Computed values

Task: estimate the r2SCAN result for SrPt4P6 (C2/c).
Answer: bulk elastic modulus 154 GPa